Calculated properties

Compound  Space group  System  Method  Remark  ²⁹Si isotropic hyperfine coupling constant [MHz]  A_dip(²⁹Si) (A∥ = A_iso + 2A_dip) [MHz]
diamond cubic Si  Fd-3m  S on Si's site next to interstitial O, charge +1, spin 1/2, about C1 symmetry, nucleus: Si with 4 Si at 2.35 to 2.36 Å, 5.75 Å from the atom with the most spin  DFT-HSE06  the isotropic part lacks core polarization  -27.8  -1.95